{"compound": "Zr(HPO4)F2", "space_group": "No. 12", "method": "diffusion Monte Carlo on cohesion (with LDA's fixed nodes)", "cohesive energy by diffusion Monte Carlo [eV per atom]": 5.57}
{"compound": "Mg2AsN3", "space_group": "Cmc21", "method": "diffusion Monte Carlo on cohesion (with LDA's fixed nodes)", "cohesive energy by diffusion Monte Carlo [eV per atom]": 4.12}